Q: What does Boltzmann equation in r2SCAN give for ilmenite KO3Sb (temperature: 300)?
A: The average lattice thermal conductivity at 300 K from the Boltzmann transport equation with r2SCAN is 6.37 W/mK, the minimum over directions of the r2SCAN lattice thermal conductivity (LTC) at 300 K is 2.75 W/mK, the κ_L,max/κ_L,min (r2SCAN, 300 K) is 3, the mean relative phonon linewidth at 300 K (r2SCAN) is 1.7 % and the ratio of coherence conductivity κ_c to total lattice thermal conductivity κ_L at 300 K (BTE with the r2SCAN functional) is 3.31 %.

Task: estimate the Boltzmann equation in r2SCAN result for Be6SiO8 (I-42m) (temperature: 300).
Answer: average lattice thermal conductivity at 300 K from the Boltzmann transport equation with r2SCAN 100.85 W/mK, smallest principal value of the lattice thermal conductivity tensor at 300 K from the Boltzmann transport equation with r²SCAN 96.24 W/mK, max/min LTC anisotropy at 300 K (DFT-r2SCAN + BTE) 1.07, r2SCAN Boltzmann-equation mean phonon linewidth relative to frequency at 300 K 0.25 % and ratio of coherence conductivity κ_c to total lattice thermal conductivity κ_L at 300 K (BTE with the r2SCAN functional) 0.57 %

Task: estimate the Boltzmann equation in r2SCAN result for Cd2O8Te3 (C2/c, monoclinic) (temperature: 300).
Answer: average lattice thermal conductivity at 300 K from the Boltzmann transport equation with r2SCAN 1.32 W/mK, smallest principal value of the lattice thermal conductivity tensor at 300 K from the Boltzmann transport equation with r²SCAN 0.99 W/mK, max/min LTC anisotropy at 300 K (DFT-r2SCAN + BTE) 1.93, r2SCAN Boltzmann-equation mean phonon linewidth relative to frequency at 300 K 4.47 % and ratio of coherence conductivity κ_c to total lattice thermal conductivity κ_L at 300 K (BTE with the r2SCAN functional) 25.51 %

Task: estimate the Boltzmann equation in r2SCAN result for AlO4W (C2/m, monoclinic) (temperature: 300).
Answer: average lattice thermal conductivity at 300 K from the Boltzmann transport equation with r2SCAN 33.22 W/mK, smallest principal value of the lattice thermal conductivity tensor at 300 K from the Boltzmann transport equation with r²SCAN 19.60 W/mK, max/min LTC anisotropy at 300 K (DFT-r2SCAN + BTE) 2.34, r2SCAN Boltzmann-equation mean phonon linewidth relative to frequency at 300 K 0.86 % and ratio of coherence conductivity κ_c to total lattice thermal conductivity κ_L at 300 K (BTE with the r2SCAN functional) 1.39 %

Task: estimate the Boltzmann equation in r2SCAN result for MgN6Zr4 (C2/m, monoclinic) (temperature: 300).
Answer: average lattice thermal conductivity at 300 K from the Boltzmann transport equation with r2SCAN 5.02 W/mK, smallest principal value of the lattice thermal conductivity tensor at 300 K from the Boltzmann transport equation with r²SCAN 4.08 W/mK, max/min LTC anisotropy at 300 K (DFT-r2SCAN + BTE) 1.43, r2SCAN Boltzmann-equation mean phonon linewidth relative to frequency at 300 K 4.03 % and ratio of coherence conductivity κ_c to total lattice thermal conductivity κ_L at 300 K (BTE with the r2SCAN functional) 11.83 %

Q: What does Boltzmann equation in r2SCAN give for CuAu-ordered GaAlN2 (P-4m2) (temperature: 300)?
A: The average lattice thermal conductivity at 300 K from the Boltzmann transport equation with r2SCAN is 145.26 W/mK, the minimum over directions of the r2SCAN lattice thermal conductivity (LTC) at 300 K is 118.6 W/mK, the max/min LTC anisotropy at 300 K (DFT-r2SCAN + BTE) is 1.34, the r2SCAN Boltzmann-equation mean phonon linewidth relative to frequency at 300 K is 0.30 % and the ratio of coherence conductivity κ_c to total lattice thermal conductivity κ_L at 300 K (BTE with the r2SCAN functional) is 0.00 %.

Task: estimate the Boltzmann equation in r2SCAN result for BaLu2ZnO5 (Pnma) (temperature: 300).
Answer: average lattice thermal conductivity at 300 K from the Boltzmann transport equation with r2SCAN 4.61 W/mK, smallest principal value of the lattice thermal conductivity tensor at 300 K from the Boltzmann transport equation with r²SCAN 4.13 W/mK, max/min LTC anisotropy at 300 K (DFT-r2SCAN + BTE) 1.29, mean relative phonon linewidth at 300 K (r2SCAN) 2.8 % and ratio of coherence conductivity κ_c to total lattice thermal conductivity κ_L at 300 K (BTE with the r2SCAN functional) 11.97 %

Q: What does Boltzmann equation in r2SCAN give for LuP2Ta (P63/mmc, hexagonal) (temperature: 300) (remark: without scattering by electrons; metallic, and in good metals electrons carry most of the heat; the lattice part leaves out scattering by electrons, so may be too high)?
A: The average lattice thermal conductivity at 300 K from the Boltzmann transport equation with r2SCAN is 35.38 W/mK, the smallest principal value of the lattice thermal conductivity tensor at 300 K from the Boltzmann transport equation with r²SCAN is 28.51 W/mK and the max/min LTC anisotropy at 300 K (DFT-r2SCAN + BTE) is 1.36.

Task: estimate the Boltzmann equation in r2SCAN result for Pb4Sn2TaSbO13 (C2) (temperature: 300).
Answer: average lattice thermal conductivity at 300 K from the Boltzmann transport equation with r2SCAN 0.94 W/mK, smallest principal value of the lattice thermal conductivity tensor at 300 K from the Boltzmann transport equation with r²SCAN 0.91 W/mK, max/min LTC anisotropy at 300 K (DFT-r2SCAN + BTE) 1.09, r2SCAN Boltzmann-equation mean phonon linewidth relative to frequency at 300 K 6.84 % and ratio of coherence conductivity κ_c to total lattice thermal conductivity κ_L at 300 K (BTE with the r2SCAN functional) 72.11 %

Q: What does Boltzmann equation in r2SCAN give for GaO3Sc (P63cm, hexagonal) (temperature: 300)?
A: The average lattice thermal conductivity at 300 K from the Boltzmann transport equation with r2SCAN is 12.95 W/mK, the minimum over directions of the r2SCAN lattice thermal conductivity (LTC) at 300 K is 12.8 W/mK, the max/min LTC anisotropy at 300 K (DFT-r2SCAN + BTE) is 1.04, the r2SCAN Boltzmann-equation mean phonon linewidth relative to frequency at 300 K is 1.74 % and the ratio of coherence conductivity κ_c to total lattice thermal conductivity κ_L at 300 K (BTE with the r2SCAN functional) is 6.27 %.

Task: estimate the Boltzmann equation in r2SCAN result for Y2W3O12 (P-1) (temperature: 300).
Answer: average lattice thermal conductivity at 300 K from the Boltzmann transport equation with r2SCAN 1.45 W/mK, smallest principal value of the lattice thermal conductivity tensor at 300 K from the Boltzmann transport equation with r²SCAN 1.24 W/mK, max/min LTC anisotropy at 300 K (DFT-r2SCAN + BTE) 1.30, mean relative phonon linewidth at 300 K (r2SCAN) 3.7 % and ratio of coherence conductivity κ_c to total lattice thermal conductivity κ_L at 300 K (BTE with the r2SCAN functional) 34.54 %

Q: What does Boltzmann equation in r2SCAN+rVV10 give for Ru2TaIn (Fm-3m) (temperature: 300, grain: 20) (remark: without scattering by electrons)?
A: The average lattice thermal conductivity at 300 K from the Boltzmann transport equation with r2SCAN is 24.19 W/mK, the smallest principal value of the lattice thermal conductivity tensor at 300 K from the Boltzmann transport equation with r²SCAN is 24.19 W/mK, the max/min LTC anisotropy at 300 K (DFT-r2SCAN + BTE) is 1.00 and the average lattice thermal conductivity at 300 K for a grain size of 20 nm (r2SCAN+rVV10) is 7.79 W/mK.

Task: estimate the Boltzmann equation in r2SCAN result for O3W (Aea2, orthorhombic) (temperature: 300).
Answer: average lattice thermal conductivity at 300 K from the Boltzmann transport equation with r2SCAN 4.52 W/mK, minimum over directions of the r2SCAN lattice thermal conductivity (LTC) at 300 K 2.41 W/mK, κ_L,max/κ_L,min (r2SCAN, 300 K) 3.4, mean relative phonon linewidth at 300 K (r2SCAN) 1.9 % and ratio of coherence conductivity κ_c to total lattice thermal conductivity κ_L at 300 K (BTE with the r2SCAN functional) 18.27 %

Task: estimate the Boltzmann equation in r2SCAN+rVV10 result for In2N4W (Fd-3m, cubic) (temperature: 300, grain: 20).
Answer: average lattice thermal conductivity at 300 K from the Boltzmann transport equation with r2SCAN 22.08 W/mK, smallest principal value of the lattice thermal conductivity tensor at 300 K from the Boltzmann transport equation with r²SCAN 22.08 W/mK, max/min LTC anisotropy at 300 K (DFT-r2SCAN + BTE) 1.00, r2SCAN Boltzmann-equation mean phonon linewidth relative to frequency at 300 K 1.36 %, ratio of coherence conductivity κ_c to total lattice thermal conductivity κ_L at 300 K (BTE with the r2SCAN functional) 1.95 % and average lattice thermal conductivity at 300 K for a grain size of 20 nm (r2SCAN+rVV10) 4.8 W/mK

Q: What does Boltzmann equation in r2SCAN give for Ag2ZnPtO4 (P2/c) (temperature: 300, grain: 50)?
A: The average lattice thermal conductivity at 300 K from the Boltzmann transport equation with r2SCAN is 11.43 W/mK, the smallest principal value of the lattice thermal conductivity tensor at 300 K from the Boltzmann transport equation with r²SCAN is 7.19 W/mK, the max/min LTC anisotropy at 300 K (DFT-r2SCAN + BTE) is 2.37, the r2SCAN Boltzmann-equation mean phonon linewidth relative to frequency at 300 K is 1.59 % and the isotropically averaged lattice contribution to the thermal conductivity for a crystallite size of 50 nm at 300 K (DFT, r2SCAN) is 5 W/mK.

Task: estimate the Boltzmann equation in r2SCAN result for BaBi4O15Sn2Ti2 (Cmc21, orthorhombic) (temperature: 300).
Answer: average lattice thermal conductivity at 300 K from the Boltzmann transport equation with r2SCAN 1.36 W/mK, mean relative phonon linewidth at 300 K (r2SCAN) 4.9 % and proportion of the phonon thermal conductivity due to interband tunnelling at 300 K in r2SCAN 48 %